Computed values

gas-phase transition state of VCl4 + SiH3N(CH3)2 -> V(N(CH3)2)Cl3 + SiH3Cl (ligand exchange), doublet PES by ωB97X-D3(BJ) => breaking vanadium–chlorine bond distance 2.43 Å, Mayer bond order (MBO) of the V–Cl bond being broken 0.59, breaking silicon–nitrogen bond distance 1.99 Å, Mayer bond order (MBO) of the Si–N bond being broken 0.61, d(V–N) of the forming bond 1.97 Å, Mayer bond order of the incipient V···N bond 0.73